Computed values

When a surface Ru atom (bonded to H and 12 Ru; 2.1 Å below the adsorbate-free surface's top heavy atom; one of 3 alike) beside intact adsorbed AlH3(NMe3) on Ru(0001) slab with H adatoms in threefold fcc sites at full monolayer coverage (surface concentration Γ = 0.99 nm⁻²) is calculated with PBEsol ΔSCF on r²SCAN+rVV10 geometries (remark: its lab check passed, but had no case like this), the Ru 3d5/2 binding energy (referenced to the Fermi level, calibrated to one measured line) is 280.01 eV and the ΔEB(Ru 3d5/2) relative to the substrate line is 0.02 eV.

When a Ru atom (in O2Ru; bonded to 2 O, and to 2 Ti of the surface) of reacted RuO4 (split into ORu (on Ti) and 3 × O (on Ti)) on bare Ti(0001) (coverage 0.84 per nm²) is calculated with PBEsol ΔSCF on r²SCAN+rVV10 geometries (remark: its lab check passed, but had no case like this; its calibration, in a metal, may not carry over; other products may be lower; less sure for a transition metal in a compound), the Ru 3d5/2 binding energy (referenced to the Fermi level, calibrated to one measured line) is 279.09 eV.

When a Ru atom (in a molecule with no bond to the surface; bonded to 7 C) of intact adsorbed tricarbonyl(2,3-dimethylbutadiene)ruthenium on hydroxylated α-Al2O3 (0001) facet with bridge-bonded OH at a surface concentration of 15.3/nm² (surface concentration Γ = 0.73 nm⁻²) is calculated with r²SCAN ΔSCF on r²SCAN+rVV10 geometries (remark: its lab check passed, but had no case like this; its calibration, in a metal, may not carry over; less sure for a transition metal in a compound), the EB(Ru 3d5/2) (adsorbate-free surface E_vac = 0, calibrated to one experimental line) is 286.13 eV.

We ran PBEsol ΔSCF on r²SCAN+rVV10 geometries on a surface Ru atom (bonded to 6 Al and 4 Ru, and to 3 C of the adsorbate; 0.4 Å above the adsorbate-free surface's top heavy atom) beside intact adsorbed (2,4-dimethylpentadienyl)(ethylcyclopentadienyl)ruthenium on clean RuAl(110) (surface concentration Γ = 1.00 nm⁻²) (remark: its lab check passed, but had no case like this; partly dissociated, with a bond stretched by over 18%; its calibration, in a metal, may not carry over) and found that its Ru 3d5/2 binding energy (referenced to the Fermi level, calibrated to one measured line) is 279.40 eV.